Calculated properties

PBEsol predicts that InN (biaxial ε_∥ = -3.6%, (11-20) plane) has an elastic strain energy of 26.28 meV per atom and a half-trace of the in-plane stress tensor (compression negative) of -7.147 GPa.

PET-OMat-S (machine-learned potential) gives Co8IrTa2Ti (Cm) (biaxial ε_∥ = +1%, (001) plane) an elastic strain energy of 3.417 meV per atom and a half-trace of the in-plane stress tensor (compression negative) of 4.367 GPa.

SevenNet-0 (machine-learned potential) predicts that cubic CsTlCl3 (Fm-3m) (+3% uniaxial strain along [111], other dimensions held) has an elastic strain energy of 1.830 meV per atom and a uniaxial normal stress (compression negative) of 0.509 GPa.

MACE-MPA-0+D3(BJ) (machine-learned potential) gives Cd8S4Se3Te (Pm) (-1% uniaxial strain along [001]) an elastic strain energy of 0.409 meV per atom and a uniaxial normal stress (compression negative) of -0.470 GPa.

PET-MAD-S 1.6 (machine-learned potential) predicts that AlGaLi2O4 (C2/m) (biaxial ε_∥ = +1%, (001) plane) has an elastic strain energy of 1.460 meV per atom and a half-trace of the in-plane stress tensor (compression negative) of 2.720 GPa.

PET-OMat-S (machine-learned potential) gives Na3O4Sb (P-43n) (biaxial ε_∥ = -2%, (111) plane) an elastic strain energy of 1.537 meV per atom and a half-trace of the in-plane stress tensor (compression negative) of -0.775 GPa.

revTPSS predicts that a sheet of LiSbSe2 (+1% equibiaxial in-plane strain) has an elastic strain energy of 1.815 meV per atom and a mean in-plane 2D stress (positive = tensile) of 1.431 N/m.

PET-OMat-S (machine-learned potential) gives YAlO3 (R-3c) (+3% biaxial strain in the (0001) plane) an elastic strain energy of 26.18 meV per atom and a half-trace of the in-plane stress tensor (compression negative) of 12.93 GPa.

PET-MAD-S 1.6 (machine-learned potential) predicts that Pb2S2SeSn2Te (Pmm2) ((001) in-plane biaxial strain of +3%, no out-of-plane cell relaxation) has an elastic strain energy of 14.46 meV per atom and a half-trace of the in-plane stress tensor (compression negative) of 2.407 GPa.

PET-MAD-S 1.6+D3(BJ) (machine-learned potential) predicts that Ca2Ge (Pnma) (biaxial ε_∥ = -0.5%, (001) plane) has an elastic strain energy of 0.295 meV per atom and a half-trace of the in-plane stress tensor (compression negative) of -0.354 GPa.

PET-OMat-S (machine-learned potential) predicts that cristobalite-type AsBO4 (biaxial ε_∥ = +1.5%, (110) plane) has an elastic strain energy of 2.029 meV per atom and a half-trace of the in-plane stress tensor (compression negative) of 1.785 GPa.

GFN1-xTB (tight binding) gives β-Si3N4 (P63/m) (+2.25% shear strain between [0001] and [11-20]) an elastic strain energy of 1.281 meV per atom and a τ of 1.609 GPa.

PBE predicts that CdLi2Mn3O8 (R-3m) ((11-20) in-plane biaxial strain of +3%, no out-of-plane cell relaxation) (remark: doubtful) has an elastic strain energy of 12.67 meV per atom.

GFN1-xTB (tight binding) predicts that Ge2SiSn (P-4m2) (biaxial ε_∥ = +1.5%, (100) plane) has an elastic strain energy of 4.241 meV per atom and a half-trace of the in-plane stress tensor (compression negative) of 1.744 GPa.

PET-MAD-S 1.6 (machine-learned potential) gives BiCa4OP (I4mm) (biaxial ε_∥ = +1%, (100) plane) an elastic strain energy of 1.577 meV per atom and a half-trace of the in-plane stress tensor (compression negative) of 1.022 GPa.

PBEsol gives HfSi2O6 (C222) (+3.6% shear strain between [100] and [001]) an elastic strain energy of 1.101 meV per atom and a τ of 0.636 GPa.

Stillinger-Weber (force field) predicts that a sheet of SeTeW (+4.8% equibiaxial in-plane strain) has an elastic strain energy of 55.88 meV per atom and a mean in-plane 2D stress (positive = tensile) of 5.010 N/m.

PBE gives a sheet of MoTe2 (-0.75% in-plane uniaxial strain perpendicular to the shortest lattice vector) an elastic strain energy of 0.292 meV per atom and a uniaxial stress (tension positive) of -0.534 N/m.

PBEsol predicts that AlBInN3 (P2_1) (under uniaxial strain of -3.6% in the [010] direction, other dimensions fixed) has an elastic strain energy of 15.78 meV per atom and a uniaxial normal stress (compression negative) of -14.11 GPa.

PET-MAD-S 1.6 (machine-learned potential) predicts that Cr3B4 (Immm) (+2% biaxial strain in the (001) plane, other dimensions held) has an elastic strain energy of 11.86 meV per atom and a half-trace of the in-plane stress tensor (compression negative) of 11.66 GPa.

CHGNet 0.3.0 (machine-learned potential) predicts that Co5Fe6Ni (Cmmm) (biaxial ε_∥ = +0.5%, (001) plane) (remark: doubtful: it relaxed to a cell whose proportions differ from the given one's by over 8%) has an elastic strain energy of 0.257 meV per atom and a half-trace of the in-plane stress tensor (compression negative) of 0.764 GPa.

BLYP predicts that a sheet of SnPtS4 (+3% uniaxial strain along a shortest lattice vector, other dimensions held) has an elastic strain energy of 7.962 meV per atom and a uniaxial stress (tension positive) of 2.193 N/m.

rigid-ion Morse (force field) gives AlLiO6Sn2 (R3) (biaxial ε_∥ = +1.2%, (0001) plane) an elastic strain energy of 3.422 meV per atom and a half-trace of the in-plane stress tensor (compression negative) of 4.287 GPa.

PBE+D3(BJ) predicts that PtS2Se2Sn (P3m1) (+2.4% [1-100] uniaxial strain) has an elastic strain energy of 4.537 meV per atom and a uniaxial normal stress (compression negative) of 2.792 GPa.

PBEsol gives BaO6SrTi2 (P4mm) ((001) in-plane biaxial strain of +3%, no out-of-plane cell relaxation) an elastic strain energy of 25.96 meV per atom and a half-trace of the in-plane stress tensor (compression negative) of 10.84 GPa.

PET-MAD-S 1.6 (machine-learned potential) gives Nb2Pd3Se8 (Pbam) (biaxial ε_∥ = +1%, (001) plane) an elastic strain energy of 0.525 meV per atom and a half-trace of the in-plane stress tensor (compression negative) of 0.368 GPa.

SevenNet-l3i5 (machine-learned potential) gives Nb3O8Zr (Cmmm) (biaxial ε_∥ = +1.2%, (010) plane) an elastic strain energy of 4.483 meV per atom and a half-trace of the in-plane stress tensor (compression negative) of 5.573 GPa.

PET-OMat-S (machine-learned potential) gives ScGaZnO4 (R3m) (-1.5% uniaxial strain along [11-20]) an elastic strain energy of 1.459 meV per atom and a uniaxial normal stress (compression negative) of -2.702 GPa.

PBEsol gives CdGa4MgO8 (F-43m) (biaxial ε_∥ = -1%, (001) plane) an elastic strain energy of 1.295 meV per atom and a half-trace of the in-plane stress tensor (compression negative) of -1.773 GPa.

MACE-MPA-0 (machine-learned potential) predicts that Al2NiRu (P4/mmm) (biaxial ε_∥ = +0.8%, (001) plane) has an elastic strain energy of 1.912 meV per atom and a half-trace of the in-plane stress tensor (compression negative) of 2.938 GPa.

MACE-MPA-0 (machine-learned potential) predicts that HgPb6Se8Zn (P2/m) ((001) in-plane biaxial strain of +2.4%, no out-of-plane cell relaxation) has an elastic strain energy of 6.493 meV per atom and a half-trace of the in-plane stress tensor (compression negative) of 1.380 GPa.

MACE-MPA-0 (machine-learned potential) predicts that CrFeO3 (R-3) (+2.4% uniaxial strain along [0001]) has an elastic strain energy of 2.853 meV per atom and a uniaxial normal stress (compression negative) of 3.789 GPa.